Computed values

compound & space group & case & theory & remark & result \\
\hline
KMgAuSe₂ & #13 & - & HISS+SOC & - & calculated widest gap in the density of states around EF 3.248 eV; calculated electronic gap between occupied and empty levels 3.248 eV \\
TiPt₂SSe₅ & #156 & neutral missing platinum atom (next to 6 Se), 36-atom cell, from the pure elements & optPBE-vdW & doubtful: it includes the strain energy of another functional's geometry & E_form 2.74 eV \\
Sr2MnO3F & P4/nmm & (100) surface, 3.8 Å film & optB88-vdW & not the ground state & VBM depth below vacuum 3.44 eV \\
Y₃PtPd₂Sn₃ (101̄0) & #189 & 6.4 Å film & PET-MAD-S 1.6 (machine-learned potential) & - & surface formation energy 1.34 J m⁻² \\